Calculated properties

At the rev-vdW-DF2//r2SCAN+rVV10 level, the etch step (*Cl)(*O)(*OH)2AlCl2 → the surface without it + AlCl3(g) (AlCl3 leaving; once the site has reacted with 3 HCl) on bare amorphous Al2O3 (at the Al that starts bonded to O at 1.87, O at 1.94, O at 1.99, Cl at 2.25, Cl at 2.35 and Cl at 2.43 Å, whose 1.94 Å bond breaks, whose 1.87 Å bond breaks, whose 1.99 Å bond breaks, 1.11 nm² cell) (remark: not checked against measurements; a higher saddle may lie on the way; it's only for a move to another site; one patch of a glass that a learned potential made; the saddle covers only part of the step; the saddle may be that of another motion) shows an activation energy, Ea, relative to an intermediate of 1.19 eV, a reverse activation energy from an intermediate of 0.73 eV and an effective activation energy Ea,eff (largest rise from any state to any subsequent state, desorption included) of 3.03 eV.

According to RPBE//r2SCAN+rVV10, initially bare Ir(100), after adsorbing 6.8 I per nm² (1.18 nm² cell) (remark: r2SCAN+rVV10 missed its lab check on level shifts) has an electron work function of 4.32 eV and a shift in work function (ΔΦ) caused by the surface modification of -1.08 eV.

At the ωB97M-V//ωB97X-D3(BJ) level, the gas-phase silylation Ti(CH3)Cl3 + Si2Cl6 → Ti(SiCl3)(CH3)Cl2 + SiCl4 (remark: not checked against measurements) shows an enthalpy change of the reaction at 298 K of 76.4 kJ mol⁻¹, a ΔrG(100 °C, 1 bar) of 72.5 kJ mol⁻¹, a ΔrG(200 °C, 1 bar) of 72.0 kJ mol⁻¹, a ΔrG(300 °C, 1 bar) of 71.5 kJ mol⁻¹ and a ΔrG(400 °C, 1 bar) of 71.2 kJ mol⁻¹.

At the r2SCAN+rVV10 level, pyridine adsorbed on 4H-SiC(000-1), with one H on each top C atom (undissociated, 1.02 molecules/nm²) shows a shortest adsorbate-surface C(ads)···H(surf) contact (non-bonded) of 2.73 angstrom.

According to transition-state theory on HSE06-D3(BJ)//r2SCAN+rVV10 with a ωB97M-V cluster correction, the etch step (*Ge)GeBr3 + H2O(g) → *GeH + GeBr3(OH)(g) (H2O breaking the last Ge-Ge back bond) on H-covered Ge(111) with one adatom bound to each topmost Ge (computational cell spanning 1.25 nm² in the surface plane) (remark: r2SCAN+rVV10 missed its lab check on barriers; a barrierless path may exist; a lower path may exist; its electronic state is in doubt) has a log₁₀[r(1 Torr, 25 °C)/s⁻¹] for reaction from the gas phase (r per free site) of -37.0, a log₁₀[r(1 Torr, 250 °C)/s⁻¹] for reaction from the gas phase (r per free site) of -20.1, a log₁₀[r(1 Torr, 600 °C)/s⁻¹] for reaction from the gas phase (r per free site) of -11.0, a log10(k/s⁻¹) for barrier crossing from the adsorbed state at 25 °C of -31.5 and a log10(k/s⁻¹) for barrier crossing from the adsorbed state at 250 °C of -13.4.

At the PBEsol level, an α-In2Se3-type monolayer of Al2SSe2 (Se-Al-S-Al-Se from the bottom) (relaxed from a polar start, fourfold metal below and sixfold above) (remark: not checked against measurements) shows a valence band maximum with respect to the top-surface vacuum level of -6.441 eV and a conduction band minimum relative to the top vacuum level of -4.894 eV.

According to B3LYP-D4/C-PCM, the first transition state in the aqueous cleavage of the Sn-O bond of Sn(CH3)(OH)2-OSn(OH)2CH3 (a cluster model of a tin-oxo resist) by HF2⁻ (3 further explicit waters, etchant at 1 mol/L, a path on which the metal first binds the new group; at this point: Sn-F forms and H transfer) has a distance between the central Sn and the leaving O of 2.258 angstrom and a modulus of the imaginary frequency ωi of 74 1/cm.

At the HSE06 level, Li_i in Zn7MgSe8 (F-43m, No. 216) (chemically ordered alloy) (remark: a lower state may be missing; this method missed its lab check) shows a maximum stable charge state of 1 e and a lowest stable defect charge state of 0.00 e.

According to r2SCAN+rVV10//rev-vdW-DF2, AlCl3* → AlCl2* + Cl* on Mo(110) (remark: this method puts whole depositions too far uphill) has a ΔE_rxn (species adsorbed separately) of -0.43 eV.

At the rev-vdW-DF2 level, H/Mo3Si(110) (Si-terminated surface) (adsorbate density 10.3 H nm⁻² (7/cell), lowest-energy position of the weakest-bound atom, remaining adsorbates on the surface) shows a lowest of the three vibrational frequencies of H (host atoms fixed) of 473 1/cm, a wavenumber ν̃ of the second highest of three localised hydrogen vibrations in a static lattice of 981 1/cm and a highest of the three vibrational frequencies of H (host atoms fixed) of 1361 1/cm.

According to DD-RSH-CAM, Er_Sb in orthorhombic Sb2Se3 (at the 4c position, 6 × Se at ⟨d⟩ = 2.95 Å) (remark: the carriers may be the host's own; a charge may not be stable; 4f levels left out) has a (0/2-) thermodynamic transition level below the conduction band edge of 0.04 eV.

At the DD-RSH-CAM level, Sn_P in Al3InP4 (P-43m, No. 215) (chemically ordered alloy) (remark: this method missed its lab check) shows a lowest stable defect charge state of -1 e.

At the r²SCAN level, the Al_Hf–Ta_Hf center in ZrHfO4 (Pc, No. 7) (ordered alloy, lowest-energy configuration for each charge state) (remark: the supercell may bias an open shell's anisotropy; not checked against measurements) shows a ∂E^f/∂ε_biax, (001) plane, tensile ε > 0, q = +1, EF = VBM of 115 meV/% and a strain coefficient of the formation energy for uniaxial stress along [100], tension positive, charge state q = +1, EF = VBM of 7 meV/%.

At the LDA level, Tm-doped tetragonal (P42/nmc) ZrO2 with Tm on 12.5% of cation sites and compensating vacancies on 3.12% of O sites (stress-free, Zr28Tm4O62 SQS supercell, one configuration) (remark: not checked against measurements; 4f levels left out) shows a computed energy band gap (counting any defect levels) of 3.86 eV.

According to LAK on r2SCAN geometries, an In atom (bonded to 6 O; 3.70 Å from the defect) at an O vacancy (charge +2; the missing O was bonded to 2 Ga and 2 Zn; nearest metals Ga at 2.1 Å, Zn at 2.2 Å, Zn at 2.4 Å, Ga at 2.4 Å and Zn at 3.2 Å) in amorphous In-Ga-Zn oxide (In:Ga:Zn = 2:1:3) (remark: such values missed their lab check, which had only other elements; a learned potential made the glass) has a ¹¹⁵In quadrupolar coupling constant C_Q of 65 MHz.

According to PBEsol, zinc blende GaN co-doped with 16.7% Be and 16.7% Hf on the cation sites (stress-free, Ga32Be8Hf8N48 SQS supercell, one configuration) (remark: not checked against measurements; sensitive to the k-mesh or electronic state) has a total energy difference with respect to the wurtzite phase of 19.0 meV per formula unit.

According to r²SCAN, Ru vacancy (v_Ru) diffusion in AlRu (Pm-3m, No. 221) (self-diffusion) has a ΔV_rel (ground state) of -1.7 Å³ and a defect relaxation volume in the saddle-point configuration of 1.9 Å³.

According to RPBE, a lone Ag ad-atom on Ni(100) (remark: the same calculation in r2SCAN+rVV10 missed its lab check on barriers) has a minimum activation energy for surface diffusion by hopping of 0.317 eV.

According to TASK on r2SCAN geometries, Zn2SnO4 (P4122) with Zr on 6.25% of the Sn sites (7.7×10²⁰ cm⁻³) (periodic array of neutral dopants, at the undoped r2SCAN lattice, no spin-orbit coupling) (remark: not checked against measurements) has a CB group velocity divided by that of the pristine host, corrected for supercell folding and taken at the level one electron per impurity atom would reach of 1, a fraction of spectral weight remaining in the unfolded conduction band at the one-electron-per-dopant filling level of 97 %, a contribution of zirconium orbitals to the conduction band at the hypothetical Fermi surface for one electron per dopant of 0.2 % and a pre-doping CB weight on the replaced atom at EF for 1 e⁻ per dopant of 1.5 %.

At the r2SCAN+rVV10 level, the reaction Si-O + H2 → Si-H + H-O of one molecule with one Si-O bond in SiOₓ (amorphous, x = 1.75, cell formula Si40O70) (one Si–O–Si linkage of 135° picked for low TS energy, reacting bond 1.65 Å, with 3 O and 1 Si on the attacked Si and 2 Si on the leaving O) (remark: the glass is a bond-switching model) shows a zero-point vibrational energy correction for the pre-reactive complex with respect to the separated molecule and glass of 0.05 eV, a zero-point energy correction to the transition-state energy relative to the free gas and the empty glass of 0.09 eV and a zero-point contribution to the energy of reaction (referenced to the isolated molecule and pristine glass) of 0.25 eV.

At the r2SCAN on HSE06 geometries level, Mn on Ga's site next to Sn on Ga's site in wurtzite GaN (P63mc) (charge +1, spin 2, about C1 symmetry, nucleus: N with 2 Ga at 1.94 to 1.95 Å, 1 Sn at 2.02 Å and 1 Mn at 2.06 Å, 2.06 Å from the atom with the most spin) shows a quadrupolar coupling constant CQ for nitrogen-14 of -1.52 MHz and a net spin within the atom's Voronoi cell of 0.092 electrons.

According to r²SCAN, an O atom (bonded to 1 In, 1 Ga and 1 Zn; 3.26 Å from the defect) at interstitial H (charge +1; as a hydroxyl; nearest metals Ga at 2.3 Å, Zn at 2.4 Å, Zn at 2.5 Å, Zn at 2.7 Å and Ga at 2.9 Å) in a-In–Ga–Zn–O with cation ratio In:Ga:Zn = 1:3:2 (remark: not checked against measurements; a learned potential made the glass; includes a lasting rearrangement of the glass; without the cell's charged background, about 0.2 eV higher per unit of positive charge; with the core hole its sign may differ) has an initial-state chemical shift of the O 1s binding energy from its mean in the defect-free film of 0.10 eV and an initial-state contribution to the O 1s binding energy shift, referenced to the same atom with no defect present of 0.17 eV.

At the HSE06 level, Co_i in ZrSiO4 (I4_1/amd, No. 141) shows a minimum Co–O interatomic distance in charge state +3 of 1.86 angstrom, a minimum Co–O interatomic distance in charge state +2 of 1.95 angstrom, a minimum Co–O interatomic distance in charge state +1 of 1.97 angstrom, a minimum Co–O interatomic distance in charge state 0 of 1.91 angstrom, a minimum Co–O interatomic distance in charge state -1 of 1.88 angstrom and a minimum Co–O interatomic distance in charge state -2 of 1.99 angstrom.

At the r2SCAN+rVV10 level, hydroxylated bixbyite Y2O3 (111) slab, 3.1 bridging OH per nm², 1.0 OH per nm² replaced by Br (simulation cell with a 1.94 nm² cross-section parallel to the surface) shows a mean atoms-in-molecules (AIM) charge by Bader partitioning for added Br with Y coordination number 3 of -0.80 e and a d(Br-Y), mean for added Br bonded to 3 Y of 3.087 angstrom.

At the r2SCAN+rVV10 level, polar orthorhombic (Pca21) ZrO2 with Mg on 6.25% of the cation sites and compensating vacancies on 3.12% of the O sites ((111) film at 0% biaxial strain, one quasi-random Zr30Mg2O62 cell, uniform polarization reversal with oxygen crossing the cation planes, through Pbcm) (remark: this method missed its lab check; real films switch at far lower fields) shows an Ec,int from the path's maximum slope, forward direction of 17.5 MV/cm and an Ec (intrinsic, max. path slope, backward) of 15.0 MV/cm.

According to LAK on r2SCAN geometries, a Ga atom (bonded to 4 O; 3.62 Å from the defect) at an O vacancy holding two H (charge 0; as two H on metals; the missing O was bonded to 1 In, 1 Ga and 1 Zn; nearest metals Zn at 1.8 Å, Ga at 2.1 Å, In at 2.6 Å, Ga at 3.1 Å and Ga at 3.2 Å) in a-In–Ga–Zn–O with cation ratio In:Ga:Zn = 1:2:1 (remark: such values missed their lab check; a learned potential made the glass) has a gallium-71 quadrupolar coupling C_Q of 15.3 MHz.

According to LAK on r2SCAN geometries, the P6₃mc phase of ZnO with 1.39% of its oxygen atoms replaced by sulfur (5.9×10²⁰ cm⁻³) (periodically doped with neutral impurities, r2SCAN cell parameters from before doping, excluding SOC) (remark: not checked against measurements) has a no. of free carriers per dopant (host conduction or valence band) of 0.00.

At the HSE06-D3(BJ)//r2SCAN+rVV10 level, the reaction PH2C(CH3)3(g) → PHC(CH3)3* + H* (dissociative adsorption) at the two atoms of one dimer (bare As and bare As) on clean GaAs(001)-β2(2×4) (the dimer is a top one, 2.55 nm² cell) (remark: not checked against measurements; the adsorbed state is at another site) shows an adsorption energy of the reactant before it reacts (negative values mean binding) of -1.60 eV.

At the rev-vdW-DF2 level, Si3H8(ads) → SiH3SiHSiH3(ads) + H(ads) over Si-precovered (14.4 per nm²) Ru/Si-terminated RuSi(110) of the CsCl type (0.97 nm² of surface per periodic cell) (remark: this method missed its lab check on clean surfaces' barriers; the surface itself rearranges) shows an ETS − EIS, with the adsorbed reactant as initial state of 0.61 eV, a reverse activation barrier from the separately adsorbed products of 1.13 eV and a transition-state energy relative to the gas-phase reactant of 0.08 eV.

According to LAK on r2SCAN geometries, a Ga atom (bonded to 4 O; 2.89 Å from the defect) at an O vacancy (charge +2; the missing O was bonded to 3 Ga; nearest metals Ga at 2.0 Å, Ga at 2.1 Å, Ga at 2.7 Å, Ga at 2.9 Å and Ga at 3.3 Å) in amorphous GaZnO_x (Ga/Zn = 5/1) (remark: such values missed their lab check; a learned potential made the glass; includes a lasting rearrangement of the glass) has a gallium-71 quadrupolar coupling C_Q of 14.5 MHz.

According to rev-vdW-DF2, the band of the N-H stretch of hydrogen-bonded NH bonded to two Si (the higher in wavenumber of 2 such; one mode per cell) at the reacting site before the step N-H* + N-Hf(NH2)3* → (N)2Hf(NH2)2* + NH3 (earlier: HfCl4 binds at N-H and loses Cl as HCl, then NH3 replaces the grafted group's Cl with NH2, releasing HCl (three times)) on β-Si3N4(0001) with 6.0 NH2 and 6.0 NH per nm² (1.5 nm² cell) (remark: such values missed their lab check in r2SCAN+rVV10) has a harmonic vibrational wavenumber ν̃ of 3200 1/cm.

At the r2SCAN+rVV10//rev-vdW-DF2 level, F elimination from adsorbed NbF5 to adsorbed NbF4 on Si-terminated NbSi2(10-12) already carrying 13.7 F/nm² (1.53 nm² of surface per periodic cell) (remark: the same calculation in rev-vdW-DF2 missed its lab check on clean surfaces' barriers; the surface itself rearranges; an adsorbed state may be short-lived; it may split as it lands; the layer rearranges into a higher form than its reference, and a lower one may exist; may include a further rebuilding of the surface; no saddle, and the path may rise further) shows a barrier along the proposed path, relative to the adsorbed reactant of 2.24 eV.